compound, symmetry, case, theory, remark, result
Mg2YSi2, P4/mmm, "neutral Mg-site vacancy (site 2 of 2), simulation box of 30 atoms", PBEsol, -, N(E) within ~0.4 eV of EF 0.330 states/eV per atom
Ta4InC3, P63/mmc, "Pb replacing In, 16.7% Pb substitution", r2SCAN, -, N(E) within ~0.4 eV of EF 0.291 states/eV per atom
Ni7PdPt8, Fmmm, close pair, r2SCAN, -, N(E) within ~0.4 eV of EF 1.028 states/eV per atom; near-EF spin polarization -54.77 %; net μ_spin per cell 19.56 μB; maximum local spin moment 1.003 μB; pair interaction energy E_int (negative values indicate attraction) -0.144 eV
LaPdGa5, P4/mmm, "neutral C interstitial, 28-atom cell", PBEsol, -, N(E) within ~0.4 eV of EF 0.370 states/eV per atom
Mg2ZrAg2Ga2, C2/m, -, PBEsol, -, N(E) within ~0.4 eV of EF 0.432 states/eV per atom
Co3Ag, P-6m2, "Mg replacing Ag, substituted fraction x = 1/9", r2SCAN, "doubtful: the cells may differ in a second way, such as a distortion that only some of them made, so their differences needn't come from the stated change", N(E) within ~0.4 eV of EF 0.759 states/eV per atom; net μ_spin per cell 50.15 μB; maximum local spin moment 2.034 μB
Ta2Fe3Sn, P63/mmc, "neutral Ta-site vacancy, simulation box of 36 atoms", HISS, -, N(E) within ~0.4 eV of EF 0.455 states/eV per atom; near-EF spin polarization -4.68 %; net μ_spin per cell 47.89 μB; maximum local spin moment 3.109 μB
IrGaO4, I41md, "C replacing O (next to 2 Ga and 1 Ir), 6.25% C substitution", r2SCAN, -, N(E) within ~0.4 eV of EF 0.351 states/eV per atom
Sc4Zr2Al2SiC, I4/mmm, -, LAK, -, N(E) within ~0.4 eV of EF 0.412 states/eV per atom
WCo2Ni, I-4m2, "neutral Co antisite on the W site, simulation box of 36 atoms", PBEsol, -, N(E) within ~0.4 eV of EF 1.053 states/eV per atom; near-EF spin polarization -35.02 %; net μ_spin per cell 15.78 μB; maximum local spin moment 1.863 μB
NbW3, P42/mmc, -, HSE06, -, N(E) within ~0.4 eV of EF 0.520 states/eV per atom
MnGa4Al, I4/mcm, "neutral O in an interstitial position, simulation box of 24 atoms", r2SCAN, -, N(E) within ~0.4 eV of EF 0.452 states/eV per atom; near-EF spin polarization -27.81 %; maximum local spin moment 2.185 μB
ordered Hf0.75Zr0.25Ru, Pmmm, "neutral Hf-site vacancy (site 1 of 2), simulation box of 32 atoms", PBEsol, -, N(E) within ~0.4 eV of EF 0.320 states/eV per atom
Ta3WMo4, P4/mmm, -, r2SCAN, -, N(E) within ~0.4 eV of EF 0.554 states/eV per atom
Ir6Fe3Ni5, Amm2, -, r2SCAN, -, N(E) within ~0.4 eV of EF 0.862 states/eV per atom; near-EF spin polarization -14.04 %; maximum local spin moment 3.223 μB
La3Fe2Sn7, P2/m, -, PBEsol, -, N(E) within ~0.4 eV of EF 0.748 states/eV per atom; near-EF spin polarization -19.45 %; maximum local spin moment 1.154 μB
Ba2Ir2BSn2, C2/m, "Sb replacing Sn, substituted fraction x = 1/8", HSE06, -, N(E) within ~0.4 eV of EF 0.317 states/eV per atom
ReCoSi, P-62m, -, r2SCAN, -, N(E) within ~0.4 eV of EF 0.735 states/eV per atom
Zr4InN2, Cmcm, -, r2SCAN, -, N(E) within ~0.4 eV of EF 0.366 states/eV per atom
TaWCr2, P4/mmm, -, MS-PBEl, -, N(E) within ~0.4 eV of EF 0.621 states/eV per atom
SrNi2Sb2, P4/nmm, -, r2SCAN, -, N(E) within ~0.4 eV of EF 0.569 states/eV per atom
TiPt9Pd2, P4/mmm, "Ni replacing Pd, substituted fraction x = 1/4", r²SCAN+rVV10, -, N(E) within ~0.4 eV of EF 1.030 states/eV per atom; near-EF spin polarization -9.73 %; net μ_spin per cell 1.805 μB; maximum local spin moment 1.035 μB
Nb3Au2, I4/mmm, "Si replacing Nb (next to 5 Au and 9 Nb), 3.7% Si substitution", vdW-DF-cx, -, N(E) within ~0.4 eV of EF 0.657 states/eV per atom
TiTe2, P63mc, "neutral H in an interstitial position, simulation box of 24 atoms", optPBE-vdW, -, N(E) within ~0.4 eV of EF 0.548 states/eV per atom